First-principles data

1. Y3Se2S2 (space group C2/m): r²SCAN+rVV10 unscreened plasma energy of free electrons 3.23 eV, least unscreened plasma energy over polarisations 2.63 eV, lowest plasmon 1.59 eV, width of clear window above plasmon 1.45 eV, sunlight absorbed by an opaque piece 68 %, daylight through a 10 nm film 90 %
2. C10H11ClN2OS (space group P-1): r²SCAN+rVV10 distance to the next valence band 0.08 eV
3. MnCr5Nb6 (space group Immm): DFT-r2SCAN states at the Fermi level 0.82 per eV per atom
4. CdCuRbSe2 (space group Cmme): r²SCAN+rVV10 shifted to the HSE06 gap refractive index at 589 nm (along a) 2.39, refractive index at 589 nm (along b) 2.40, refractive index at 589 nm (along c) 2.38